Calculations on the (010) MgSb2 surface (space group P2_1/m) (8.1 Å thick film) with optB88-vdW (remark: doubtful: it includes the strain energy of another functional's geometry) yield a surface energy of 0.28 J/m2.
Calculations on the (001) Co2CuAl surface (space group C2/c) (8.3 Å thick film) with r2SCAN (remark: doubtful: it includes the strain energy of another functional's geometry) yield a surface energy of 1.58 J/m2.
With MACE-MPA-0 (machine-learned potential), we obtain for the (010) PtNiGeSi surface (space group Pmc2_1) (18.0 Å thick film) a surface energy of 1.45 J/m2.
With PBE+D3(BJ), we obtain for the (010) B5N2P3 surface (space group Imm2) (7.4 Å thick film) (remark: doubtful: it includes the strain energy of another functional's geometry) a surface energy of 2.14 J/m2.
Calculations on the (001) orthorhombic PtSi surface (space group Pnma) (12.0 Å thick film) with PBE yield a surface energy of 1.43 J/m2.
With PBEsol, we obtain for the (10-10) ScInN2 surface (space group R-3m) (4.7 Å thick film) a surface energy of 2.47 J/m2.
Calculations on the (010) Ge4Si3C surface (space group Cm) (7.5 Å thick film) with LDA (remark: doubtful: it includes the strain energy of another functional's geometry) yield a surface energy of 1.07 J/m2.
With WC, we obtain for the (100) surface of Pd2GeSi (space group Pmn21) (3.5 Å film) (remark: doubtful: it includes the strain energy of another functional's geometry) a surface energy of 1.43 J/m2.